Compound, System, Functional, Remark, Energy referenced to the AbBcA BaCcB stacking order [meV per unit cell]
bilayer of α-In2Se3 (fourfold side up) on α-In2Se3 (fourfold side down) in AbBcA AcBbA stacking, "stacking notation starts at the bottom, capitals mark anions", HSE06-D3(BJ) on r2SCAN+rVV10 geometries, "not checked against measurements; a layer's own planes slip at some shifts, so it may keep its form only by symmetry; sensitive to the layer spacing, which this method didn't relax", 160.88